Relaxed structures from a DFT study of the Si adatom on Si-terminated C49 ZrSi2(130)

They can include metastable forms and reference structures, such as a clean host or a free molecule. Learned potentials proposed many of the starting structures, and made any amorphous part.

A slab (Si79Zr36), relaxed in r2SCAN with the first 54 atoms held:
115
Lattice="10.9992 -9.2654 0 10.9992 9.2654 0 0 0 24" pbc="T T F"
Si 4.583 -1.419 6.5
Si 8.249 -1.419 6.5
Si 11.916 -1.419 6.5
Si 15.582 -1.419 6.5
Si 19.249 -1.419 6.5
Si 11.916 7.846 6.5
Zr 11.916 -7.868 6.702
Zr 4.583 1.397 6.702
Zr 8.249 1.397 6.702
Zr 11.916 1.397 6.702
Zr 15.582 1.397 6.702
Zr 19.249 1.397 6.702
Si 8.249 -4.888 6.783
Si 11.916 -4.888 6.783
Si 15.582 -4.888 6.783
Si 8.249 4.377 6.783
Si 11.916 4.377 6.783
Si 15.582 4.377 6.783
Si 10.083 -6.121 7.7
Si 13.749 -6.121 7.7
Si 6.416 3.145 7.7
Si 10.083 3.145 7.7
Si 13.749 3.145 7.7
Si 17.415 3.145 7.7
Zr 6.416 -3.14 7.781
Zr 10.083 -3.14 7.781
Zr 13.749 -3.14 7.781
Zr 17.415 -3.14 7.781
Zr 10.083 6.125 7.781
Zr 13.749 6.125 7.781
Si 2.75 -0.324 7.983
Si 6.416 -0.324 7.983
Si 10.083 -0.324 7.983
Si 13.749 -0.324 7.983
Si 17.415 -0.324 7.983
Si 21.082 -0.324 7.983
Si 11.916 -8.483 9.458
Si 4.583 0.782 9.458
Si 8.249 0.782 9.458
Si 11.916 0.782 9.458
Si 15.582 0.782 9.458
Si 19.249 0.782 9.458
Zr 8.249 -5.667 9.661
Zr 11.916 -5.667 9.661
Si 4.583 -2.686 9.742
Si 8.249 -2.686 9.742
Si 11.916 -2.686 9.742
Si 15.582 -2.686 9.742
Zr 4.583 3.599 9.661
Zr 8.249 3.599 9.661
Zr 11.916 3.599 9.661
Zr 15.582 3.599 9.661
Si 8.249 6.579 9.742
Si 11.916 6.579 9.742
Si 6.418 -3.907 10.654
Si 10.081 -3.91 10.663
Si 13.75 -3.91 10.663
Si 6.415 5.358 10.654
Si 10.085 5.36 10.651
Si 13.747 5.36 10.651
Zr 2.754 -0.956 10.793
Zr 6.419 -0.96 10.791
Zr 10.084 -0.961 10.79
Zr 13.748 -0.961 10.79
Zr 17.412 -0.96 10.791
Zr 10.079 8.309 10.793
Si 6.418 1.829 10.942
Si 10.085 1.83 10.94
Si 13.747 1.83 10.94
Si 17.413 1.829 10.942
Si 10.106 -7.404 10.968
Si 2.726 1.861 10.968
Si 8.205 -6.384 12.279
Si 4.627 2.881 12.279
Si 8.261 2.901 12.314
Si 11.916 2.903 12.315
Si 15.571 2.901 12.314
Si 11.916 -6.306 12.381
Zr 4.575 -3.465 12.623
Zr 8.245 -3.485 12.642
Zr 15.586 -3.485 12.642
Zr 11.916 -3.43 12.608
Zr 8.257 5.801 12.623
Zr 11.916 5.798 12.636
Si 0.917 -0.582 12.807
Si 4.589 -0.595 12.828
Si 8.25 -0.597 12.819
Si 11.916 -0.599 12.847
Si 15.582 -0.597 12.819
Si 19.243 -0.595 12.828
Zr 10.071 -8.029 13.619
Zr 2.762 1.237 13.618
Zr 6.426 1.243 13.622
Zr 10.084 1.242 13.624
Zr 13.748 1.242 13.624
Zr 17.405 1.243 13.622
Si 6.4 -5.218 13.757
Si 6.421 -1.645 13.846
Si 17.411 -1.645 13.846
Si 6.432 4.047 13.757
Si 10.072 4.033 13.77
Si 13.759 4.033 13.77
Si 10.073 -1.651 13.853
Si 13.759 -1.651 13.853
Si 2.744 -1.625 13.854
Si 10.089 7.641 13.854
Si 10.335 -5.133 14.049
Si 13.496 -5.133 14.049
Si 8.332 -6.143 14.763
Si 4.5 3.122 14.763
Si 8.243 3.01 14.914
Si 11.916 3.028 14.892
Si 15.589 3.01 14.914
Si 11.916 -6.672 15.189
Si 11.916 -4.333 15.663

A slab (Si79Zr36), relaxed in r2SCAN with the first 54 atoms held:
115
Lattice="10.9992 -9.2654 0 10.9992 9.2654 0 0 0 24" pbc="T T F"
Si 4.583 -1.419 6.5
Si 8.249 -1.419 6.5
Si 11.916 -1.419 6.5
Si 15.582 -1.419 6.5
Si 19.249 -1.419 6.5
Si 11.916 7.846 6.5
Zr 11.916 -7.868 6.702
Zr 4.583 1.397 6.702
Zr 8.249 1.397 6.702
Zr 11.916 1.397 6.702
Zr 15.582 1.397 6.702
Zr 19.249 1.397 6.702
Si 8.249 -4.888 6.783
Si 11.916 -4.888 6.783
Si 15.582 -4.888 6.783
Si 8.249 4.377 6.783
Si 11.916 4.377 6.783
Si 15.582 4.377 6.783
Si 10.083 -6.121 7.7
Si 13.749 -6.121 7.7
Si 6.416 3.145 7.7
Si 10.083 3.145 7.7
Si 13.749 3.145 7.7
Si 17.415 3.145 7.7
Zr 6.416 -3.14 7.781
Zr 10.083 -3.14 7.781
Zr 13.749 -3.14 7.781
Zr 17.415 -3.14 7.781
Zr 10.083 6.125 7.781
Zr 13.749 6.125 7.781
Si 2.75 -0.324 7.983
Si 6.416 -0.324 7.983
Si 10.083 -0.324 7.983
Si 13.749 -0.324 7.983
Si 17.415 -0.324 7.983
Si 21.082 -0.324 7.983
Si 11.916 -8.483 9.458
Si 4.583 0.782 9.458
Si 8.249 0.782 9.458
Si 11.916 0.782 9.458
Si 15.582 0.782 9.458
Si 19.249 0.782 9.458
Zr 8.249 -5.667 9.661
Zr 11.916 -5.667 9.661
Si 4.583 -2.686 9.742
Si 8.249 -2.686 9.742
Si 11.916 -2.686 9.742
Si 15.582 -2.686 9.742
Zr 4.583 3.599 9.661
Zr 8.249 3.599 9.661
Zr 11.916 3.599 9.661
Zr 15.582 3.599 9.661
Si 8.249 6.579 9.742
Si 11.916 6.579 9.742
Si 6.418 -3.906 10.664
Si 10.086 -3.908 10.678
Si 13.748 -3.914 10.662
Si 6.417 5.361 10.653
Si 10.08 5.361 10.655
Si 13.75 5.361 10.652
Zr 2.75 -0.956 10.79
Zr 6.424 -0.969 10.781
Zr 13.747 -0.963 10.79
Zr 17.411 -0.959 10.785
Zr 10.08 -0.949 10.787
Zr 10.082 8.309 10.795
Si 10.076 -7.411 10.924
Si 2.752 1.839 10.918
Si 6.415 1.829 10.94
Si 10.078 1.842 10.941
Si 13.747 1.828 10.949
Si 17.417 1.838 10.938
Si 8.226 -6.317 12.338
Si 4.569 2.948 12.325
Si 8.243 2.917 12.31
Si 11.905 2.909 12.316
Si 15.553 2.902 12.298
Si 11.929 -6.351 12.447
Zr 4.578 -3.478 12.628
Zr 11.93 -3.462 12.645
Zr 15.586 -3.458 12.611
Zr 8.241 5.793 12.64
Zr 11.913 5.798 12.626
Zr 8.257 -3.435 12.652
Si 4.596 -0.604 12.797
Si 8.23 -0.57 12.815
Si 11.917 -0.582 12.827
Si 15.585 -0.585 12.83
Si 19.237 -0.601 12.793
Si 0.928 -0.6 12.851
Zr 10.047 -8.074 13.57
Zr 2.815 1.226 13.576
Zr 6.398 1.259 13.619
Zr 10.077 1.251 13.61
Zr 13.754 1.26 13.632
Zr 17.429 1.268 13.627
Si 13.712 -5.25 13.737
Si 10.029 -5.357 13.781
Si 2.767 -1.641 13.846
Si 6.377 4.043 13.791
Si 10.093 4.051 13.802
Si 13.745 4.054 13.758
Si 10.074 7.626 13.846
Si 6.6 -5.192 13.882
Si 6.409 -1.636 13.873
Si 13.754 -1.629 13.856
Si 17.422 -1.617 13.863
Si 10.074 -1.547 13.878
Si 15.661 3.128 14.819
Si 4.505 3.006 14.895
Si 8.241 3.044 14.874
Si 11.926 3.021 14.905
Si 8.392 -6.651 15.143
Si 10.264 -3.47 15.162
Si 8.082 -4.341 15.613

A slab (Si79Zr36), relaxed in r2SCAN with the first 54 atoms held:
115
Lattice="10.9992 -9.2654 0 10.9992 9.2654 0 0 0 24" pbc="T T F"
Si 4.583 -1.419 6.5
Si 8.249 -1.419 6.5
Si 11.916 -1.419 6.5
Si 15.582 -1.419 6.5
Si 19.249 -1.419 6.5
Si 11.916 7.846 6.5
Zr 11.916 -7.868 6.702
Zr 4.583 1.397 6.702
Zr 8.249 1.397 6.702
Zr 11.916 1.397 6.702
Zr 15.582 1.397 6.702
Zr 19.249 1.397 6.702
Si 8.249 -4.888 6.783
Si 11.916 -4.888 6.783
Si 15.582 -4.888 6.783
Si 8.249 4.377 6.783
Si 11.916 4.377 6.783
Si 15.582 4.377 6.783
Si 10.083 -6.121 7.7
Si 13.749 -6.121 7.7
Si 6.416 3.145 7.7
Si 10.083 3.145 7.7
Si 13.749 3.145 7.7
Si 17.415 3.145 7.7
Zr 6.416 -3.14 7.781
Zr 10.083 -3.14 7.781
Zr 13.749 -3.14 7.781
Zr 17.415 -3.14 7.781
Zr 10.083 6.125 7.781
Zr 13.749 6.125 7.781
Si 2.75 -0.324 7.983
Si 6.416 -0.324 7.983
Si 10.083 -0.324 7.983
Si 13.749 -0.324 7.983
Si 17.415 -0.324 7.983
Si 21.082 -0.324 7.983
Si 11.916 -8.483 9.458
Si 4.583 0.782 9.458
Si 8.249 0.782 9.458
Si 11.916 0.782 9.458
Si 15.582 0.782 9.458
Si 19.249 0.782 9.458
Zr 8.249 -5.667 9.661
Zr 11.916 -5.667 9.661
Si 4.583 -2.686 9.742
Si 8.249 -2.686 9.742
Si 11.916 -2.686 9.742
Si 15.582 -2.686 9.742
Zr 4.583 3.599 9.661
Zr 8.249 3.599 9.661
Zr 11.916 3.599 9.661
Zr 15.582 3.599 9.661
Si 8.249 6.579 9.742
Si 11.916 6.579 9.742
Si 6.407 -3.904 10.638
Si 13.746 5.36 10.648
Si 10.079 -3.911 10.701
Si 13.749 -3.912 10.651
Si 6.415 5.36 10.655
Si 10.081 5.362 10.652
Zr 2.752 -0.956 10.79
Zr 6.418 -0.96 10.786
Zr 10.08 -0.954 10.794
Zr 13.75 -0.961 10.789
Zr 17.412 -0.957 10.792
Zr 10.086 8.313 10.798
Si 2.763 1.832 10.921
Si 6.421 1.828 10.945
Si 10.081 1.836 10.942
Si 13.749 1.83 10.949
Si 10.075 -7.399 10.955
Si 17.441 1.849 10.98
Si 11.949 -6.367 12.279
Si 8.241 -6.339 12.347
Si 4.607 2.899 12.305
Si 8.252 2.908 12.314
Si 11.908 2.909 12.314
Si 15.556 2.9 12.31
Zr 4.565 -3.47 12.609
Zr 11.931 -3.471 12.637
Zr 15.572 -3.486 12.639
Zr 8.2 -3.443 12.625
Zr 8.253 5.808 12.631
Zr 11.907 5.811 12.63
Si 0.929 -0.57 12.843
Si 4.586 -0.583 12.806
Si 11.909 -0.6 12.827
Si 15.582 -0.591 12.835
Si 19.244 -0.571 12.815
Si 8.267 -0.626 12.866
Zr 10.097 -8.017 13.607
Zr 6.427 1.242 13.624
Zr 10.083 1.25 13.624
Zr 13.741 1.249 13.628
Zr 2.797 1.25 13.599
Zr 17.401 1.25 13.643
Si 13.669 -5.255 13.794
Si 6.398 -1.657 13.842
Si 2.754 -1.636 13.837
Si 13.748 -1.648 13.837
Si 17.423 -1.633 13.847
Si 6.42 4.044 13.767
Si 10.089 4.046 13.791
Si 13.744 4.052 13.762
Si 6.515 -5.167 13.863
Si 10.081 7.657 13.851
Si 10.128 -1.582 13.979
Si 11.434 -5.714 14.532
Si 10.024 -3.763 14.772
Si 8.415 -6.409 14.867
Si 4.559 3.043 14.862
Si 8.252 3.033 14.899
Si 11.925 3.02 14.895
Si 15.621 3.084 14.851
Si 7.922 -4.225 15.645

A slab (Si79Zr36), relaxed in r2SCAN with the first 54 atoms held:
115
Lattice="10.9992 -9.2654 0 10.9992 9.2654 0 0 0 24" pbc="T T F"
Si 4.583 -1.419 6.5
Si 8.249 -1.419 6.5
Si 11.916 -1.419 6.5
Si 15.582 -1.419 6.5
Si 19.249 -1.419 6.5
Si 11.916 7.846 6.5
Zr 11.916 -7.868 6.702
Zr 4.583 1.397 6.702
Zr 8.249 1.397 6.702
Zr 11.916 1.397 6.702
Zr 15.582 1.397 6.702
Zr 19.249 1.397 6.702
Si 8.249 -4.888 6.783
Si 11.916 -4.888 6.783
Si 15.582 -4.888 6.783
Si 8.249 4.377 6.783
Si 11.916 4.377 6.783
Si 15.582 4.377 6.783
Si 10.083 -6.121 7.7
Si 13.749 -6.121 7.7
Si 6.416 3.145 7.7
Si 10.083 3.145 7.7
Si 13.749 3.145 7.7
Si 17.415 3.145 7.7
Zr 6.416 -3.14 7.781
Zr 10.083 -3.14 7.781
Zr 13.749 -3.14 7.781
Zr 17.415 -3.14 7.781
Zr 10.083 6.125 7.781
Zr 13.749 6.125 7.781
Si 2.75 -0.324 7.983
Si 6.416 -0.324 7.983
Si 10.083 -0.324 7.983
Si 13.749 -0.324 7.983
Si 17.415 -0.324 7.983
Si 21.082 -0.324 7.983
Si 11.916 -8.483 9.458
Si 4.583 0.782 9.458
Si 8.249 0.782 9.458
Si 11.916 0.782 9.458
Si 15.582 0.782 9.458
Si 19.249 0.782 9.458
Zr 8.249 -5.667 9.661
Zr 11.916 -5.667 9.661
Si 4.583 -2.686 9.742
Si 8.249 -2.686 9.742
Si 11.916 -2.686 9.742
Si 15.582 -2.686 9.742
Zr 4.583 3.599 9.661
Zr 8.249 3.599 9.661
Zr 11.916 3.599 9.661
Zr 15.582 3.599 9.661
Si 8.249 6.579 9.742
Si 11.916 6.579 9.742
Si 6.413 -3.903 10.641
Si 13.748 -3.91 10.646
Si 6.419 5.357 10.65
Si 10.085 -3.914 10.707
Si 10.086 5.367 10.66
Si 13.744 5.362 10.659
Zr 6.418 -0.963 10.788
Zr 13.743 -0.969 10.785
Zr 17.414 -0.965 10.776
Zr 2.748 -0.95 10.794
Zr 10.083 -0.946 10.778
Zr 10.085 8.324 10.805
Si 2.762 1.837 10.929
Si 6.424 1.831 10.944
Si 10.088 1.841 10.946
Si 13.743 1.832 10.946
Si 17.404 1.826 10.886
Si 10.078 -7.394 10.964
Si 8.188 -6.377 12.312
Si 11.934 -6.364 12.276
Si 4.607 2.914 12.313
Si 8.254 2.917 12.318
Si 11.91 2.919 12.306
Si 15.539 2.926 12.345
Zr 8.221 -3.451 12.629
Zr 11.951 -3.477 12.648
Zr 15.576 -3.479 12.62
Zr 4.581 -3.44 12.602
Zr 8.256 5.816 12.627
Zr 11.915 5.813 12.656
Si 4.584 -0.572 12.828
Si 8.27 -0.603 12.835
Si 11.906 -0.607 12.845
Si 15.558 -0.61 12.816
Si 19.253 -0.552 12.834
Si 0.905 -0.513 12.833
Zr 10.056 -7.913 13.647
Zr 10.087 1.245 13.618
Zr 17.345 1.219 13.58
Zr 2.792 1.272 13.615
Zr 6.429 1.251 13.626
Zr 13.767 1.263 13.641
Si 6.414 -5.254 13.718
Si 13.738 -5.25 13.757
Si 2.726 -1.602 13.838
Si 6.413 -1.637 13.837
Si 17.419 -1.633 13.812
Si 6.429 4.05 13.787
Si 10.075 4.053 13.783
Si 13.884 4.066 13.847
Si 13.749 -1.65 13.859
Si 10.087 -1.614 13.943
Si 10.089 7.692 13.872
Si 11.5 -5.668 14.532
Si 8.742 -5.499 14.583
Si 11.962 3.084 14.825
Si 4.581 3.024 14.893
Si 8.259 3.017 14.91
Si 10.16 -3.67 15.031
Si 15.682 2.943 15.131
Si 17.952 2.773 15.817

A slab (Si79Zr36), relaxed in r2SCAN with the first 54 atoms held:
115
Lattice="10.9992 -9.2654 0 10.9992 9.2654 0 0 0 24" pbc="T T F"
Si 4.583 -1.419 6.5
Si 8.249 -1.419 6.5
Si 11.916 -1.419 6.5
Si 15.582 -1.419 6.5
Si 19.249 -1.419 6.5
Si 11.916 7.846 6.5
Zr 11.916 -7.868 6.702
Zr 4.583 1.397 6.702
Zr 8.249 1.397 6.702
Zr 11.916 1.397 6.702
Zr 15.582 1.397 6.702
Zr 19.249 1.397 6.702
Si 8.249 -4.888 6.783
Si 11.916 -4.888 6.783
Si 15.582 -4.888 6.783
Si 8.249 4.377 6.783
Si 11.916 4.377 6.783
Si 15.582 4.377 6.783
Si 10.083 -6.121 7.7
Si 13.749 -6.121 7.7
Si 6.416 3.145 7.7
Si 10.083 3.145 7.7
Si 13.749 3.145 7.7
Si 17.415 3.145 7.7
Zr 6.416 -3.14 7.781
Zr 10.083 -3.14 7.781
Zr 13.749 -3.14 7.781
Zr 17.415 -3.14 7.781
Zr 10.083 6.125 7.781
Zr 13.749 6.125 7.781
Si 2.75 -0.324 7.983
Si 6.416 -0.324 7.983
Si 10.083 -0.324 7.983
Si 13.749 -0.324 7.983
Si 17.415 -0.324 7.983
Si 21.082 -0.324 7.983
Si 11.916 -8.483 9.458
Si 4.583 0.782 9.458
Si 8.249 0.782 9.458
Si 11.916 0.782 9.458
Si 15.582 0.782 9.458
Si 19.249 0.782 9.458
Zr 8.249 -5.667 9.661
Zr 11.916 -5.667 9.661
Si 4.583 -2.686 9.742
Si 8.249 -2.686 9.742
Si 11.916 -2.686 9.742
Si 15.582 -2.686 9.742
Zr 4.583 3.599 9.661
Zr 8.249 3.599 9.661
Zr 11.916 3.599 9.661
Zr 15.582 3.599 9.661
Si 8.249 6.579 9.742
Si 11.916 6.579 9.742
Si 10.079 -3.903 10.641
Si 6.416 5.356 10.646
Si 6.411 -3.904 10.659
Si 13.751 -3.915 10.707
Si 10.085 5.357 10.65
Si 13.752 5.367 10.661
Zr 10.084 -0.963 10.788
Zr 17.409 -0.969 10.784
Zr 2.752 -0.941 10.805
Zr 6.414 -0.95 10.793
Zr 13.75 -0.946 10.778
Zr 10.081 8.3 10.776
Si 10.07 -7.44 10.886
Si 6.428 1.837 10.929
Si 10.09 1.831 10.944
Si 13.755 1.841 10.946
Si 17.41 1.832 10.946
Si 2.745 1.872 10.964
Si 11.854 -6.377 12.312
Si 8.206 -6.34 12.345
Si 4.602 2.901 12.276
Si 8.274 2.914 12.313
Si 11.92 2.916 12.318
Si 15.577 2.919 12.306
Zr 11.887 -3.451 12.629
Zr 15.617 -3.477 12.648
Zr 8.248 -3.44 12.602
Zr 8.243 5.786 12.62
Zr 11.922 5.816 12.628
Zr 4.583 -3.452 12.656
Si 0.921 -0.552 12.834
Si 8.25 -0.572 12.828
Si 11.937 -0.603 12.835
Si 15.572 -0.607 12.844
Si 19.224 -0.61 12.816
Si 4.571 -0.513 12.833
Zr 10.012 -8.046 13.58
Zr 13.754 1.245 13.619
Zr 6.458 1.272 13.614
Zr 10.096 1.251 13.626
Zr 17.433 1.263 13.642
Zr 2.723 1.352 13.647
Si 10.08 -5.254 13.718
Si 6.551 -5.199 13.848
Si 6.393 -1.602 13.838
Si 10.08 -1.637 13.837
Si 6.405 4.015 13.757
Si 10.095 4.05 13.786
Si 13.742 4.053 13.782
Si 10.086 7.633 13.812
Si 17.416 -1.65 13.859
Si 2.756 -1.573 13.873
Si 13.753 -1.614 13.942
Si 15.164 -5.667 14.531
Si 12.408 -5.499 14.583
Si 15.628 3.084 14.826
Si 8.247 3.024 14.893
Si 11.925 3.018 14.909
Si 13.825 -3.669 15.032
Si 8.35 -6.323 15.132
Si 10.62 -6.494 15.817

A slab (Si79Zr36), relaxed in r2SCAN with the first 54 atoms held:
115
Lattice="10.9992 -9.2654 0 10.9992 9.2654 0 0 0 24" pbc="T T F"
Si 4.583 -1.419 6.5
Si 8.249 -1.419 6.5
Si 11.916 -1.419 6.5
Si 15.582 -1.419 6.5
Si 19.249 -1.419 6.5
Si 11.916 7.846 6.5
Zr 11.916 -7.868 6.702
Zr 4.583 1.397 6.702
Zr 8.249 1.397 6.702
Zr 11.916 1.397 6.702
Zr 15.582 1.397 6.702
Zr 19.249 1.397 6.702
Si 8.249 -4.888 6.783
Si 11.916 -4.888 6.783
Si 15.582 -4.888 6.783
Si 8.249 4.377 6.783
Si 11.916 4.377 6.783
Si 15.582 4.377 6.783
Si 10.083 -6.121 7.7
Si 13.749 -6.121 7.7
Si 6.416 3.145 7.7
Si 10.083 3.145 7.7
Si 13.749 3.145 7.7
Si 17.415 3.145 7.7
Zr 6.416 -3.14 7.781
Zr 10.083 -3.14 7.781
Zr 13.749 -3.14 7.781
Zr 17.415 -3.14 7.781
Zr 10.083 6.125 7.781
Zr 13.749 6.125 7.781
Si 2.75 -0.324 7.983
Si 6.416 -0.324 7.983
Si 10.083 -0.324 7.983
Si 13.749 -0.324 7.983
Si 17.415 -0.324 7.983
Si 21.082 -0.324 7.983
Si 11.916 -8.483 9.458
Si 4.583 0.782 9.458
Si 8.249 0.782 9.458
Si 11.916 0.782 9.458
Si 15.582 0.782 9.458
Si 19.249 0.782 9.458
Zr 8.249 -5.667 9.661
Zr 11.916 -5.667 9.661
Si 4.583 -2.686 9.742
Si 8.249 -2.686 9.742
Si 11.916 -2.686 9.742
Si 15.582 -2.686 9.742
Zr 4.583 3.599 9.661
Zr 8.249 3.599 9.661
Zr 11.916 3.599 9.661
Zr 15.582 3.599 9.661
Si 8.249 6.579 9.742
Si 11.916 6.579 9.742
Si 10.083 5.36 10.649
Si 13.748 5.36 10.649
Si 6.419 -3.904 10.66
Si 10.079 -3.91 10.656
Si 13.752 -3.91 10.656
Si 6.413 5.362 10.66
Zr 2.75 -0.954 10.788
Zr 6.414 -0.955 10.797
Zr 10.077 -0.954 10.79
Zr 13.755 -0.954 10.79
Zr 17.417 -0.955 10.797
Zr 10.083 8.311 10.788
Si 10.084 -7.423 10.926
Si 2.749 1.843 10.926
Si 6.408 1.837 10.945
Si 10.081 1.836 10.935
Si 13.751 1.836 10.935
Si 17.424 1.837 10.944
Si 11.916 -6.352 12.32
Si 8.251 -6.349 12.3
Si 4.581 2.916 12.3
Si 8.249 2.914 12.318
Si 11.916 2.911 12.313
Si 15.583 2.914 12.318
Zr 4.574 -3.455 12.614
Zr 11.916 -3.435 12.582
Zr 8.258 5.811 12.614
Zr 11.916 5.815 12.639
Zr 8.263 -3.481 12.657
Zr 15.569 -3.481 12.657
Si 0.916 -0.557 12.763
Si 4.578 -0.591 12.847
Si 8.244 -0.583 12.819
Si 11.916 -0.583 12.828
Si 15.587 -0.583 12.819
Si 19.253 -0.591 12.847
Zr 6.412 1.26 13.63
Zr 10.078 1.252 13.618
Zr 13.754 1.252 13.618
Zr 17.419 1.259 13.629
Zr 10.107 -8.011 13.664
Zr 2.725 1.254 13.665
Si 6.378 -5.202 13.763
Si 2.721 -1.638 13.828
Si 10.077 -1.629 13.845
Si 13.754 -1.629 13.845
Si 10.066 4.042 13.775
Si 13.766 4.042 13.775
Si 6.454 4.064 13.763
Si 10.111 7.628 13.827
Si 10.286 -5.251 13.872
Si 13.545 -5.251 13.873
Si 6.424 -1.628 13.867
Si 17.408 -1.628 13.867
Si 8.283 -6.134 14.796
Si 4.549 3.132 14.796
Si 8.249 3.009 14.933
Si 11.916 3.037 14.888
Si 15.583 3.009 14.933
Si 11.915 -6.424 15.385
Si 0.915 0.582 15.681

A slab (Si79Zr36), relaxed in r2SCAN with the first 54 atoms held:
115
Lattice="10.9992 -9.2654 0 10.9992 9.2654 0 0 0 24" pbc="T T F"
Si 4.583 -1.419 6.5
Si 8.249 -1.419 6.5
Si 11.916 -1.419 6.5
Si 15.582 -1.419 6.5
Si 19.249 -1.419 6.5
Si 11.916 7.846 6.5
Zr 11.916 -7.868 6.702
Zr 4.583 1.397 6.702
Zr 8.249 1.397 6.702
Zr 11.916 1.397 6.702
Zr 15.582 1.397 6.702
Zr 19.249 1.397 6.702
Si 8.249 -4.888 6.783
Si 11.916 -4.888 6.783
Si 15.582 -4.888 6.783
Si 8.249 4.377 6.783
Si 11.916 4.377 6.783
Si 15.582 4.377 6.783
Si 10.083 -6.121 7.7
Si 13.749 -6.121 7.7
Si 6.416 3.145 7.7
Si 10.083 3.145 7.7
Si 13.749 3.145 7.7
Si 17.415 3.145 7.7
Zr 6.416 -3.14 7.781
Zr 10.083 -3.14 7.781
Zr 13.749 -3.14 7.781
Zr 17.415 -3.14 7.781
Zr 10.083 6.125 7.781
Zr 13.749 6.125 7.781
Si 2.75 -0.324 7.983
Si 6.416 -0.324 7.983
Si 10.083 -0.324 7.983
Si 13.749 -0.324 7.983
Si 17.415 -0.324 7.983
Si 21.082 -0.324 7.983
Si 11.916 -8.483 9.458
Si 4.583 0.782 9.458
Si 8.249 0.782 9.458
Si 11.916 0.782 9.458
Si 15.582 0.782 9.458
Si 19.249 0.782 9.458
Zr 8.249 -5.667 9.661
Zr 11.916 -5.667 9.661
Si 4.583 -2.686 9.742
Si 8.249 -2.686 9.742
Si 11.916 -2.686 9.742
Si 15.582 -2.686 9.742
Zr 4.583 3.599 9.661
Zr 8.249 3.599 9.661
Zr 11.916 3.599 9.661
Zr 15.582 3.599 9.661
Si 8.249 6.579 9.742
Si 11.916 6.579 9.742
Si 6.419 -3.904 10.655
Si 10.084 -3.907 10.652
Si 13.748 -3.907 10.652
Si 6.413 5.361 10.654
Si 10.08 5.362 10.652
Si 13.751 5.362 10.652
Zr 2.752 -0.957 10.796
Zr 6.421 -0.956 10.799
Zr 10.062 -0.95 10.764
Zr 13.77 -0.95 10.764
Zr 17.411 -0.956 10.799
Zr 10.08 8.308 10.796
Si 10.08 -7.431 10.941
Si 2.752 1.835 10.94
Si 6.419 1.833 10.943
Si 10.076 1.847 10.943
Si 13.756 1.847 10.943
Si 17.413 1.833 10.943
Si 11.916 -6.357 12.319
Si 8.252 -6.349 12.32
Si 4.581 2.916 12.32
Si 8.23 2.926 12.317
Si 11.916 2.927 12.337
Si 15.602 2.926 12.317
Zr 4.601 -3.459 12.629
Zr 8.267 -3.456 12.634
Zr 11.916 -3.462 12.634
Zr 15.564 -3.456 12.634
Si 11.916 -0.504 12.599
Zr 8.231 5.807 12.629
Zr 11.916 5.806 12.628
Si 0.917 -0.596 12.834
Si 4.589 -0.592 12.833
Si 8.26 -0.558 12.829
Si 15.571 -0.558 12.829
Si 19.243 -0.592 12.833
Zr 10.08 -8.02 13.617
Zr 2.753 1.246 13.617
Zr 10.144 1.245 13.634
Zr 13.687 1.245 13.634
Zr 6.42 1.256 13.622
Zr 17.412 1.255 13.623
Si 6.418 -5.213 13.79
Si 10.07 -5.229 13.796
Si 13.761 -5.229 13.796
Si 10.115 -1.665 13.766
Si 13.716 -1.665 13.766
Si 6.414 4.052 13.79
Si 10.085 4.062 13.773
Si 13.746 4.062 13.772
Si 2.754 -1.637 13.859
Si 6.432 -1.617 13.876
Si 17.4 -1.617 13.876
Si 10.078 7.628 13.859
Si 8.239 -6.264 14.921
Si 11.916 -6.243 14.907
Si 4.594 3.001 14.922
Si 8.274 3.019 14.887
Si 15.558 3.019 14.887
Si 11.916 3.186 15.029
Si 11.916 -0.713 15.104
